Ti₂SiPTe₂ (P4̄m2, No. 115), same cell size and shape as Hf₂SiPTe₂
functional: HSE06+D3(BJ)
density of states within about 0.2 eV of the Fermi level: 0.246 states/eV per atom

ordered CdS₀.₂₅Te₀.₇₅ (C2/m, No. 12)
functional: LDA
density of states within about 0.2 eV of the Fermi level: 0.389 states/eV per atom